Computed values

crystal & symmetry & system & method & remark & result \\
\hline
α-quartz SiO2 & P3221 & P on Si's site next to interstitial H, net spin 0 μB at charge +2 and 1 μB at charge +1 & HISS & it has rearranged away from the named sites; one charge is never the lowest (negative U); the pair isn't bound at some charges; this method missed its lab check & transition level above valence band (+2/+1) 4.58 eV; transition level below conduction band (+2/+1) 4.39 eV \\
In(OH)$_2$(H$_2$O)-PH$_2$ + H$_2$O$_2$ reaction in water (In–P bond oxidation, cluster model of InP) & - & 3 further explicit waters, etchant at 1 mol/L, multistep oxidation & DLPNO-CCSD(T)/CBS//B3LYP-D4 plus ωB97M-V/SMD solvation & this method missed its lab check; includes the metal's uptake of water; the metal may hold too few waters & Gibbs energy of the first intermediate relative to the separated reactants (with the bond whole and no new group other than water on the metal after the oxidant has split, 25 °C) -325.6 kJ/mol; Gibbs energy of the second transition state relative to the separated reactants (In-O forms, 25 °C) -307.6 kJ/mol; Gibbs energy of the second intermediate relative to the separated reactants (with the bond whole and a new group other than water on the metal after the oxidant has split, 25 °C) -326.2 kJ/mol; Gibbs energy of the third transition state relative to the separated reactants (In-O forms and 2 H transfers, 25 °C) -280.3 kJ/mol \\
Al on Si's site near the interface of SiO2 on the polar faces of Al0.25Ga0.75N & - & 1.9 Å into the amorphous SiO2 from interface 2, the N face, (000-1), of Al0.25Ga0.75N against SiO2, at a site bonded to 1 N + 3 O & HSE06 & one site in one model & net spin moment (charge state +1) 0.00 μB; length of the Al atom's shortest bond, to O (charge state +1) 1.674 Å; intrinsic atomic orbital (IAO) charge of the Al atom (charge state +1) 1.36 e \\
SiH$_2$I$_2$(ad) → SiH$_2$I(ad) + I(ad) on NiSi(111) (Ni/Si-terminated) with dmap precoverage 1.9 nm⁻² & - & 1.54 nm² cell, dmap: 1-dimethylamino-2-propoxide & RPBE//rev-vdW-DF2 & not checked against measurements; the layer has a lower arrangement that the search missed & reaction energy (each species adsorbed separately) -2.37 eV \\
Pd_Ni substitutional defect in amorphous Ni$_{50}$Ta$_{50}$ & - & mean over sites & r²SCAN & this method missed its lab check; a learned potential made the glass; only 2 sites gave a value; sites were chosen for an easy hop of the host's atom & activation energy of the vacancy hop relative to Ni's own (barrier difference less binding) -0.21 eV \\
gaseous Bi(SiH3)2 & - & name: bis(silyl)bismuth & binary-encounter-Bethe (BEB) theory on G0W0 levels//ωB97X-D3(BJ) & not checked against measurements & electron energy at the peak of the ionization cross section 52 eV \\
antiparallel bilayer of GaSe-type InTe sliding from AbbA BaaB to AbbA CbbC stacking & - & sites lettered from the bottom, anions in capitals & r2SCAN+rVV10 & - & lattice constant (fixed at the lone layer's) 4.297 Å \\
an SnS-type monolayer of SnGeSe2 (Ge and Se above, Sn and Se below) & - & in a form with the polar displacement turned along the zigzag axis, on the polar form's lattice & PBEsol & not checked against measurements & energy relative to the polar form 33.90 meV per 4-atom cell \\
the second transition state in the aqueous oxidation of the Ga-As bond of Ga(OH)2(H2O)-AsH2 (a cluster model of GaAs) by Cl2 & - & 3 further explicit waters, etchant at 1 mol/L, multistep oxidation; at this point: Ga-Cl forms and Ga-As breaks & B3LYP-D4/C-PCM & - & Ga-As distance (bond to the leaving group) 2.602 Å; magnitude of the imaginary frequency 74 cm-1; Ga-Cl distance (forming bond) 3.192 Å; angle between the forming bond and the bond to the leaving group 170 degrees \\
diamond cubic Si & Fd$\bar{3}$m, #227 & gallium-nickel pair (Ga$_\text{Si}$–Ni$_\text{i}$), in its lowest form at each charge & HSE06 & - & relaxation volume (charge -1, Fermi level at the valence band top) 6.9 Å³; relaxation volume (charge -1, Fermi level at the conduction band bottom) 9.8 Å³; slope of the formation energy with tensile biaxial strain in the (001) plane (charge -1, Fermi level at the valence band top) -53 meV/%; slope of the formation energy with tensile strain under uniaxial stress along [110] (charge -1, Fermi level at the valence band top, minimum over orientations) -29 meV/%; slope of the formation energy with tensile strain under uniaxial stress along [110] (charge -1, Fermi level at the valence band top, maximum over orientations) -21 meV/% \\
polar orthorhombic (Pca21) Hf0.5Zr0.5O2 with C on 3.12% of the anion sites and compensating vacancies on 3.12% of the O sites & - & stress-free, one quasi-random Hf16Zr16C2O60 cell, lowest unconstrained path found for polarization reversal in 32 formula units & r²SCAN & not checked against measurements & switching barrier 41.8 meV per formula unit \\
luzonite Ga$_3$AlAs$_4$ & P$\bar{4}$3m, #215 & lithium replacing gallium, an ordered alloy & HSE06 & may be too deep; a less sure level & transition level above valence band (-1/-2) 0.52 eV; transition level below conduction band (-1/-2) 1.15 eV \\
amorphous GeSe & - & one N2 molecule & r2SCAN on r2SCAN+rVV10 geometries & not checked against measurements; a learned potential made the glass & solution energy at the lowest site (from the free gas, negative if bound, median over 5 cells) 0.50 eV \\
AlP(111) surface & F$\bar{4}$3m, #216 & 19.0 Å slab, with a stepped cut in a cell of 7.74 × 7.74 Å at 60°, on one of the slab's two faces, for the P atom 0.74 Å below the outermost atom & r²SCAN & may depend on the slab's thickness & Bader charge -1.98 e; shortest P-Al distance 2.325 Å \\
gaseous Si(NMe2)2(OEt) & - & name: bis(dimethylamido)(ethoxo)silicon & binary-encounter-Bethe (BEB) theory on G0W0 levels//ωB97X-D3(BJ) & not checked against measurements & electron energy at the peak of the ionization cross section 74 eV \\
amorphous InGaZnO_x (In/Ga/Zn molar ratio 1/2/1) & - & O atom (neighbours Ga at 1.83 Å (which has 4 O), Zn at 1.89 Å (4 O), In at 2.08 Å (5 O)), defect-free, quenched sample 6, 1 eV broadening, energy scale calibrated to ZnO's measured peak & LAK with a full core hole on r2SCAN geometries & not checked against measurements; a learned potential made the glass & peak cross-section of the O K-edge absorption (the only peak) 0.98 Mb \\
amorphous In-Zn-O with In:Zn = 1:2 & - & In atom (with a share of the trapped electrons; neighbours O at 2.16, 2.18, 2.27 and 2.38 Å; nearest metal Zn at 2.67 Å; 1.72 Å from the defect) at an O vacancy with one H 2.6 Å away (charge -1; as H on metal; the missing O was bonded to 2 In and 1 Zn; the metals nearest to the vacant site are Zn at 1.7 Å, In at 1.7 Å, In at 1.9 Å, In at 3.2 Å and Zn at 3.7 Å) & LAK ΔSCF on r2SCAN geometries & not checked against measurements; a learned potential made the glass; metals trap two of the electrons, and in HSE06 such forms are almost never as stable as charge +1; without the cell's charged background, about 0.2 eV higher per unit of positive charge & core-level In 3d binding-energy shift (relative to its element's mean in the defect-free film) 0.01 eV \\
α-Al$_2$O$_3$ & R$\bar{3}$c, #167 & interstitial nickel atom, net spin 2 μB at charge +2 and 1 μB at charge +1 & HSE06 + one-dimensional multiphonon theory & from an extrapolated curve; other routes probably dominate; depends on where the coupling is taken; such values missed their lab check badly, and real capture can be far faster & direct multiphonon capture cross-section at 300 K (electron capture at charge +2) 8.6e-19 cm²; direct multiphonon capture cross-section at 150 K (electron capture at charge +2) 8.9e-19 cm²; direct multiphonon capture cross-section at 450 K (electron capture at charge +2) 1.9e-18 cm²; direct multiphonon capture coefficient at 300 K (electron capture at charge +2) 1.6e-11 cm³/s; activation energy of the capture cross-section near 300 K (electron capture at charge +2) 0.03 eV \\
hydroxylated (001) surface of monoclinic ZrO$_2$ with 7.5 bridging OH groups per nm² & - & gain peak (mostly the antisymmetric C-H stretch of CH3 bonded to Si) in the infrared difference spectrum (after less before, reacting groups only, field normal to the surface, 20 cm-1 line width) of the step O-H* + SiMe3(NMe2) → O-SiMe3* + HNMe2, 1.1 nm² cell & r2SCAN+rVV10 & not checked against measurements; the product may have lower forms & infrared intensity gained (per cell, as that of one line of the same height) 19 km/mol \\
InGaZnO$_4$ & P2/m, #10 & tungsten-oxygen pair (W$_\text{In}$–O$_\text{i}$), with its cations ordered, on the In site with 6 O neighbours at a mean 2.19 Å, net spin 0 μB at charge +3 and 1 μB at charge +2, in a metastable form at charge +3 & r²SCAN & one charge is never the lowest (negative U); the carrier changes its orbital on the way; such barriers missed their lab check, and real ones can be far lower & classical capture barrier from the configuration-coordinate curves (hole capture at charge +2) 0.46 eV \\
amorphous TeO$_2$ with one added K atom & - & charge +1, mean over cells & r²SCAN & a learned potential made the glass & Bader charge of K (at the start of migration) 0.85 e; net spin moment (at the start of migration) 0.0 μB; distance from K to its nearest atom (at the start of migration) 2.47 Å; strain energy of the glass (at the start of migration) 0.59 eV \\
W at the symmetric Σ9 (114)[1$\bar{1}$0] tilt GB in Rh (fcc) & - & substituting for Rh, 0.82 solute atoms per nm² & r²SCAN & - & shortest W-Rh distance 2.55 Å; Bader charge of the W solute 1.18 e; expansion normal to the boundary, relative to the clean one 0.01 Å \\
gas-phase H$_2$S activation by W(CO)$_5$ through oxidative addition to yield WH(SH)(CO)$_5$ & - & - & transition-state theory with Eckart tunneling on ωB97M-V//ωB97X-D3(BJ) & this method missed its lab check on rates; overstated, as the saddle lies below the reactants; may be far slower at low pressure & log10 of the rate constant in cm³ molecule⁻¹ s⁻¹ (100 °C, high-pressure limit) -9.8; log10 of the rate constant in cm³ molecule⁻¹ s⁻¹ (200 °C, high-pressure limit) -10.3; log10 of the rate constant in cm³ molecule⁻¹ s⁻¹ (300 °C, high-pressure limit) -10.7; log10 of the rate constant in cm³ molecule⁻¹ s⁻¹ (400 °C, high-pressure limit) -10.9 \\
clean Mo(110) surface & - & C atom (bonded to 3 H and C; one of 6 alike) of intact adsorbed 2,2,6,6-tetramethyl-3,5-heptanedione (enol), coverage 0.65 per nm² & RPBE ΔSCF on r2SCAN+rVV10 geometries & its lab check passed, but had no case like this & core-level C 1s binding energy (from the Fermi level, calibrated to one measured line) 284.91 eV \\
hydroxylated monoclinic HfO2(-111), with 2.3 terminal OH and 2.3 bridging OH per nm² & - & Fe atom (in C4FeO4; bonded to 4 C, and to O of the surface) of the adsorbed product of the step Fe(CO)5 → Fe(CO)4* + CO, coverage 0.76 per nm² & r2SCAN on r2SCAN+rVV10 geometries & the product may have lower forms & Bader charge of Fe (ground state) 0.84 e \\
interfacial W in the Cu(111)/Si$_3$N$_4$(0001) coincidence interface (beta polymorph of Si$_3$N$_4$) & - & one solute atom per 0.50 nm², matched at 9:1 surface cells, rotated by 0°, Si3N4 strained by -0.3% and -0.3% & PBEsol & the same calculation in r2SCAN missed its lab check; an idealized interface, with no sites tried inside the Si3N4; the fracture surfaces are metastable; the conductor would break within itself first; holds only for this coverage, as the guest rebuilds the face; includes a transfer of charge that parted faces wouldn't have & Rice-Wang change in the work of separation per solute atom (negative if embrittling) (solute on the Si3N4 fracture surface) -0.43 eV \\
amorphous In-Ga-Zn oxide (In:Ga:Zn = 1:4:1) & - & O atom (neighbours Ga at 1.84 Å (which has 4 O), Zn at 1.99 Å (4 O), In at 2.11 Å (6 O); 2.58 Å from the defect) at an O vacancy (charge 0; the missing O was bonded to 2 Ga and 1 Zn; nearest metals Ga at 1.5 Å, Ga at 1.6 Å, Zn at 2.2 Å, Zn at 3.6 Å and Zn at 3.6 Å) & LAK with a full core hole on r2SCAN geometries & such values missed their lab check; a learned potential made the glass & shift of the onset of the O K-edge absorption (relative to the same atom without the defect) 0.10 eV; shift of the centroid of the O K-edge absorption (relative to the same atom without the defect) -0.14 eV \\
(111) surface of germanium with every outermost atom terminated by a single hydrogen atom & - & etch step (*Ge)SiH3 + HF(g) → *GeH + SiH3F(g) (HF breaking the last Si-Ge back bond), 1.25 nm² cell & transition-state theory on RPBE//r2SCAN+rVV10 & r2SCAN+rVV10 missed its lab check on barriers & log10 of the rate of crossing the barrier in s⁻¹ (from the gas at 1 Torr, per free site, 25 °C) -22.4; log10 of the rate of crossing the barrier in s⁻¹ (from the gas at 1 Torr, per free site, 250 °C) -11.7; log10 of the rate of crossing the barrier in s⁻¹ (from the gas at 1 Torr, per free site, 600 °C) -6.0 \\
reaction AlH3(N(CH3)3)* → AlH3* + N(CH3)3* on Al/Co-terminated CoAl(110) precovered with 17.6 Co per nm² & - & 0.91 nm² cell & r2SCAN+rVV10//rev-vdW-DF2 & the same calculation in rev-vdW-DF2 missed its lab check on clean surfaces' barriers; the barrier may be far too high, as the path may not begin at the reactant's lowest pose; the energy of spin polarization is rev-vdW-DF2's; the path may rise further; only an estimate, as no saddle converged; the slab's lower magnetic state isn't used; further bonds break past the saddle & energy of the transition state relative to the gas-phase reactant 0.02 eV \\
ZrSiO$_4$ & I4$_1$/amd, #141 & vacancy-hydrogen pair (v$_\text{O}$–H$_\text{i}$), charge -2, spin 1/2, about C1 symmetry, nucleus: Zr with 1 H at 1.87 Å and 6 O at 2.23 to 2.66 Å, with the most spin & PBEsol on HSE06 geometries & - & net spin on the atom (in its Voronoi cell) 0.366 electrons \\
the aqueous cleavage of the Si-H bond of SiH-H on an edge of a ten-atom cage cut from silicon and capped with H, as on a (100) face (a cluster model of silicon) by water (helped by H3PO4) & - & 3 further explicit waters, etchant at 1 mol/L, direct path with no adduct & ωB97M-V/SMD//B3LYP-D4 & this method missed its lab check & gas-phase electronic part of the Gibbs energy barrier at 25 °C 87.8 kJ/mol; continuum solvation part of the Gibbs energy barrier at 25 °C -0.9 kJ/mol; zero-point part of the Gibbs energy barrier at 25 °C -4.1 kJ/mol; thermal enthalpy part of the Gibbs energy barrier at 25 °C -0.3 kJ/mol; entropic (-TΔS) part of the Gibbs energy barrier at 25 °C 58.8 kJ/mol \\
clean Si$_{0.25}$Ge$_{0.75}$(001) with the 2×1 reconstruction & - & band of the Si-Si stretch of SiH3 bonded to Si (mixed with the motion of the slab's own bonds; one mode per cell) at the reacting site after the step Si2H6(g) → Si2H5* + H* (at the two atoms of one dimer (bare Si and bare Si)), 2.5 nm² cell & rev-vdW-DF2 & the product may have lower forms & harmonic wavenumber 394 cm-1 \\